ωB97M-V/C-PCM//B3LYP-D4 run on aqueous cleavage of the Si-O bond of Si(CH3)3-OSiH3 (a cluster model of a low-k organosilicate) by HO2⁻ (keeping its O-O bond), 3 further explicit waters, etchant at 1 mol/L, associative path (remark: this method missed its lab check) finished: free energy of the pre-reaction complex with respect to the isolated reactants at 25 °C = 30.4 kJ/mol, ΔG of TS1 for Si-O bond formation at 25 °C with respect to the separate reactants = 52.4 kJ/mol, G_rel of the intermediate (adduct, 25 °C, separated reactants as reference) = 47.6 kJ/mol, Gibbs free energy of TS2 (Si–O bond cleavage) relative to the separated reactants at 25 °C = 61.3 kJ/mol, relative Gibbs energy of the post-reaction complex (25 °C, separated reactants as zero) = 11.7 kJ/mol
PBEsol on rescaled r2SCAN geometries run on RuAl (Pm-3m), unsupported Ø 1.52 nm nanowire with [110] axial orientation, made, 58 atoms per repeat, as Al29Ru29 (remark: not checked against measurements) finished: excess energy with respect to bulk at 0 K = 0.627 eV atom⁻¹, excess energy normalized by the nominal surface area at 0 K = 2.90 J m-2
HSE06 (partly with r2SCAN force constants) + T-matrix and Boltzmann transport run on α-Al2O3, point defect P_O, charge -1, no free-carrier scattering, 1e20 defects/cm³, averaged over directions (remark: the same calculation in r2SCAN missed its lab check on dopants that give free carriers; the defect's scattering is probably a little low) finished: phonon thermal conductivity at 300 K with defect-induced force-constant changes but no mass difference = 28.1 W/(m·K)
scalar-relativistic r2SCAN run on isolated Ni⁰–Tl⁰ atom pair, lowest electronic state found, relative to the separate atoms (remark: not checked against measurements) finished: interaction energy at a separation of 0.35 Å = 7992.8 eV, interaction energy at a separation of 0.4 Å = 5457.4 eV, interaction energy at a separation of 0.45 Å = 3856.1 eV, interaction energy at a separation of 0.5 Å = 2780.3 eV, interaction energy at a separation of 0.6 Å = 1472.1 eV, interaction energy at a separation of 0.7 Å = 815.1 eV
DFT-r2SCAN run on monoclinic HfO2, C_O-C_O, in its lowest form at each charge (remark: not checked against measurements) finished: lowest eigenvalue of the elastic dipole tensor in charge state 0 (positive for lattice expansion) = 0.5 eV, P2 (q = 0), elastic dipole tensor eigenvalue with P1 ≤ P2 ≤ P3 (positive for expansion) = 8.2 eV, highest principal component of the elastic dipole tensor, P_max (charge state 0, positive for expansion of the host) = 20.9 eV
CCSD(T)//ωB97X-D3(BJ) run on bimolecular gas-phase addition step HCl + MoO2F2 → MoO(OH)ClF2 (remark: not checked against measurements) finished: 298 K reaction enthalpy = -8.1 kJ/mol
r2SCAN+rVV10 run on RuCp2 adsorbed on bare C54-TiSi2(001), coverage 0.64 per nm², intact (remark: partly dissociated, with a bond stretched by over 18%; the thin slab distorts; the surface is metastable, as it has a lower form) finished: largest C-H bond length change upon adsorption = 0.067 Å
DFT-r2SCAN run on zinc-blende AlP, point defect Si_i (remark: this charge state isn't settled) finished: Bader charge on Si for defect charge state q = +2 = 0.23 e, Bader charge on Si for defect charge state q = +1 = 0.59 e, Bader charge on Si for defect charge state q = 0 = 0.54 e
r2SCAN+rVV10 run on amorphous SiO2 with 4.1 OH per nm², reaction O-H* + SiMe3Cl → O-SiMe3* + HCl (SiMe3Cl = chlorotrimethylsilane), 1.45 nm² cell (remark: one patch of a glass that a learned potential made; the slab has a lower form) finished: newly formed Si-O bond length in the product = 1.69 Å, newly formed H-O bond length in the product = 0.98 Å
rev-vdW-DF2 run on CCHCC(a) → CHC(a) + C2(a), IrAl(110), Al/Ir termination finished: breaking C–C bond length in the transition state = 2.02 Å, ν_imag of the transition state (magnitude, slab frozen) = 390 1/cm, q_ads(TS), net Bader charge = -1.95 e, ZPVE correction to the forward barrier height = -0.06 eV
transition-state theory on optB88-vdW//r2SCAN+rVV10 run on bare Cu(111), reaction SiH3(NiPr2) → SiH2(NiPr2)* + H* (SiH3(NiPr2) = (diisopropylamino)silane), 0.88 nm² cell, gas at 10 Pa (remark: r2SCAN+rVV10 missed its lab check on sticking probabilities; no saddle was found) finished: log10 of the reaction probability per surface collision at 250 °C = 0.0
rev-vdW-DF2 run on the reaction Si2H6* → SiH3SiH2* + H* on Ir(111) precovered with 7.8 Si per nm², 1.03 nm² cell (remark: this method missed its lab check on clean surfaces' barriers) finished: activation barrier relative to the adsorbed reactant = 0.30 eV, Ea,rev (from separately adsorbed products) = 1.37 eV, transition-state energy referenced to the vapor-phase reactant = -0.05 eV
PBE0-D3(BJ) run on gaseous Al(NiPr2)3 finished: permanent electric dipole moment = 0.26 D, ε_HOMO = -5.64 eV, calculated energy difference between the LUMO and the HOMO = 5.41 eV, zero point energy = 1539.6 kJ/mol, standard entropy S° at 298 K = 767 J/(mol K), strongest IR band position (harmonic) = 1220 1/cm
ωB97M-V//ωB97X-D3(BJ) run on gas-phase fragmentation of the RuF2Cl⁻ anion to RuF2⁻ and atomic chlorine (remark: not checked against measurements) finished: energy of dissociation at 0 K = 3.60 eV
transition-state theory on rev-vdW-DF2//r2SCAN+rVV10 run on clean Ge(001)-2x1, reaction AsH3(g) → AsH2* + H* (dissociative adsorption; AsH2 goes to the Ga atom and H to the Ge atom) at the two atoms of one dimer (bare Ge and bare Ga), 2.56 nm² cell (remark: r2SCAN+rVV10 missed its lab check on barriers; a higher saddle may lie on the way; the adsorbed state is at another site) finished: base-10 logarithm of the rate constant (s⁻¹) at 300 °C, with the adsorbed state as the initial state = 7.2, base-10 logarithm of the rate constant (s⁻¹) at 400 °C, with the adsorbed state as the initial state = 8.0, base-10 logarithm of the rate constant (s⁻¹) at 500 °C, with the adsorbed state as the initial state = 8.6
rev-vdW-DF2 run on CHCO(ads) → CHC(ads) + O(ads) on the Mo(111) surface finished: stretched C-O bond length in the TS geometry (bond breaking) = 1.88 Å, ν_imag of the transition state (magnitude, slab frozen) = 471 1/cm, q_ads(TS), net Bader charge = -2.04 e, ZPVE correction to the forward barrier height = -0.05 eV
transition-state theory on rev-vdW-DF2//r2SCAN+rVV10 (no better than guessing on published processes) run on amorphous WO3 surface (4.1 OH nm⁻²) representing the native oxide on W compared with the amorphous SiO2 surface (4.1 OH nm⁻²), initial uptake of MoCl5 with no inhibitor, precursor at 10 Pa (remark: this method missed its lab check on sticking probabilities; first steps on ideal surfaces, not a film's selectivity; one patch of a glass that a learned potential made; the limits are for a further step that takes 1 s or no time; the slab has a lower form; this approach missed its lab check on selectivity; uptake on SiO2 may be too low; uptake on oxidised W may be too low) finished: lower limit of the base-10 logarithm of the rate of uptake on oxidised W relative to that on SiO2 at 250 °C = -2.3, lower limit of the base-10 logarithm of the rate of uptake on oxidised W relative to that on SiO2 at 400 °C = -1.6, lower limit of the base-10 logarithm of the rate of uptake on oxidised W relative to that on SiO2 at 550 °C = -1.3, upper limit of log10 of the uptake rate on oxidized W over that on SiO2 at 250 °C = 1.5, upper limit of log10 of the uptake rate on oxidized W over that on SiO2 at 400 °C = 1.4, upper limit of log10 of the uptake rate on oxidized W over that on SiO2 at 550 °C = 1.2
DFT-r2SCAN run on amorphous 10:1:1 indium-gallium-zinc oxide, O atom (bonded to 2 In and 1 Zn at 1.93 to 2.08 Å), defect-free, quenched sample 4 (remark: such values missed their lab check; a learned potential made the glass) finished: ¹⁷O C_Q = 4.77 MHz, asymmetry parameter of the nuclear quadrupole interaction = 0.69
DFT-r2SCAN run on amorphous 5:1:3 indium-gallium-zinc oxide, Zn atom (bonded to 4 O; 3.49 Å from the defect) at an O vacancy holding one H (charge -1; as H on metal; the missing O was bonded to 2 In, 1 Ga and 1 Zn; nearest metals In at 1.8 Å, In at 1.9 Å, In at 2.7 Å, In at 3.3 Å and Ga at 3.6 Å) (remark: not checked against measurements; a learned potential made the glass; it may ionize in a larger cell; metals trap two of the electrons, and in HSE06 such forms are almost never as stable as charge +1; without the cell's charged background, about 0.2 eV higher per unit of positive charge; with the core hole its sign may differ) finished: initial-state Zn 1s binding energy relative to the average for zinc in the defect-free film = 0.17 eV, defect-induced initial-state shift in the Zn 1s binding energy of the same atom = -0.01 eV
DFT-r2SCAN run on B diffusing through the bulk of bcc W (remark: this method missed its lab check) finished: migration barrier of the interstitial B = 1.70 eV
RPBE//rev-vdW-DF2 run on CH2NH2 dissociation into CH2 and NH2 on the Ni-terminated (100) surface of δ-Ni2Si (lattice axes b < a < c) finished: activation barrier relative to the adsorbed reactant = 1.13 eV
DFT-HSE06 run on zircon-type HfSiO4, point defect Si_Hf, charge +2, spin 1, about C1 symmetry (remark: a lower, rearranged state exists) finished: total spin population on the Hf atoms = -0.02 electrons, total spin population on the O atoms = 2.05 electrons, total spin population on the Si atoms = -0.03 electrons
ωB97M-V//ωB97X-D3(BJ) run on fragmentation of an isolated MoO2(NH2)2 molecule into MoO2(NH2)⁻ and NH2 upon electron attachment (remark: not checked against measurements) finished: 0 K thermochemical limit for the reaction = 2.01 eV
B2GP-PLYP-D3(BJ)//ωB97X-D3(BJ) run on gas-phase dissociative ionization e⁻ + HfCpH → HfCp + H⁺ + 2 e⁻ (remark: not checked against measurements; a ground state's spin is unsure; a structure keeps a stray imaginary mode; spin-contaminated) finished: 0 K thermochemical limit for the reaction = 16.61 eV
LAK on r2SCAN geometries run on 4H-SiC (P63mc) doped with 7.6×10²⁰ cm⁻³ As (1.56% of the C sublattice), periodic array of neutral dopants, site beside 4 Si (hexagonal), at the undoped r2SCAN lattice, site symmetry 3m, no spin-orbit coupling (remark: not checked against measurements; another form is close in energy, and other methods may prefer it) finished: relative band velocity at EF (doped/undoped, with the dopant-array band-folding correction) = 1, spectral weight of the band crossing EF after unfolding = 97 %, As-projected weight of the band at EF = 1.9 %, site-projected band weight at the Fermi surface (replaced atom, before doping) = 0.3 %
DFT-r2SCAN run on ZnInGaO4 (R3m), point defect Fe_Ga, ordered model, neutral, 5 unpaired electrons finished: Fe off-site displacement Δr = 0.00 Å
r2SCAN-D4/SMD//B3LYP-D4 run on aqueous cleavage of the Si-O bond of Si(OPO(OH)2)(OSiH3)2-OSiH3 (a cluster model of SiO2) by water, 3 further explicit waters, in pure water, associative path (remark: this method missed its lab check) finished: free energy of the pre-reaction complex with respect to the isolated reactants at 25 °C = -30.6 kJ/mol, ΔG of TS1 for Si-O bond formation at 25 °C with respect to the separate reactants = 17.0 kJ/mol, Gibbs energy change from the separated reactants to the first intermediate (adduct) at 25 °C = 14.5 kJ/mol, Gibbs free energy of the second transition state (H transfer) relative to the separated reactants at 25 °C = 14.7 kJ/mol, ΔG(IM2) relative to isolated reactants (adduct, T = 25 °C) = 14.1 kJ/mol, Gibbs energy ΔG at 25 °C of the third intermediate (an adduct) referenced to infinitely separated reactants = 30.5 kJ/mol
DFT-HSE06 run on diamond cubic Si, point defect Ta_i, net spin 1 μB at charge 0 and 0 μB at charge -1 (remark: such values missed their lab check) finished: energy released on relaxing charge state 0 from the equilibrium geometry of charge state -1 to its own = 0.08 eV, Huang-Rhys parameter for charge state 0, from the relaxed geometry of charge state -1 = 3.3, energy of the effective phonon mode at charge 0, 1D configuration coordinate for the 0/-1 transition = 24 meV, energy released on relaxing charge state -1 from the equilibrium geometry of charge state 0 to its own = 0.07 eV, Huang-Rhys parameter for charge state -1, from the relaxed geometry of charge state 0 = 2.9, energy of the effective phonon mode at charge -1, 1D configuration coordinate for the 0/-1 transition = 25 meV
optB88-vdW//rev-vdW-DF2 run on bond-breaking step that turns adsorbed SiF2 into adsorbed SiF plus fluorine adatom on Co/Si-terminated CoSi(100) (remark: not checked against measurements) finished: ΔEr (each adsorbed species calculated separately) = 0.65 eV
ωB97M(2)//PBE0-D3(BJ) run on gas-phase reaction CH3C(O)NCH2 → CH2NCO + CH3 finished: ΔH_298K of reaction = 298.4 kJ/mol
scalar-relativistic CCSD(T) run on an isolated pair of neutral Ne and Hg atoms, lowest electronic state found, relative to the separate atoms (remark: not checked against measurements) finished: interaction energy at a separation of 1.2 Å = 44.51 eV, interaction energy at a separation of 1.3 Å = 29.11 eV, interaction energy at a separation of 1.4 Å = 19.20 eV, interaction energy at a separation of 1.5 Å = 12.81 eV, interaction energy at a separation of 1.6 Å = 8.641 eV, interaction energy at a separation of 1.8 Å = 4.073 eV
RPBE//r2SCAN+rVV10 run on bare TiN(100), reaction SiH3(nBu) → C4H11Si* + H* (by C-H scission, with the H going to the surface's N; SiH3(nBu) = butylsilane), 1.16 nm² cell (remark: r2SCAN+rVV10 missed its lab check on barriers) finished: transition-state energy relative to the adsorbed state = 1.66 eV, ETS relative to the separated reactants = 2.19 eV